Computed values

## TaVSe5 [Pmn21]
r²SCAN results
calculated bandgap energy: 0.72 eV

## SnSi2O6 [C222]
HSE06@PBE results
calculated bandgap energy: 5.23 eV